Simulation summary

Calculations on Ta₃Si₂Ge₄ (C2) with PBE (remark: doubtful: it includes the strain energy of another functional's geometry) yield an energy of mixing from TaSi2 and TaGe2 in the P6222 structure of 21.58 meV/atom.
With r²SCAN, we obtain for the HfTa₂NbO₈ (010) surface (Imm2) (film 3.5 angstroms in thickness) a work function of 5.18 eV.
Calculations on the MgPb (100) surface (Pmma) (film 10.7 angstroms in thickness) with r2SCAN+rVV10 yield a work function of 3.78 eV.
With r2SCAN+D3(BJ), we obtain for the ordered Hg₀.₈Zn₀.₂Se (112̄0) surface (R3m) (film 4.3 angstroms in thickness) (remark: doubtful: it includes the strain energy of another functional's geometry) a surface energy of 0.27 J/m².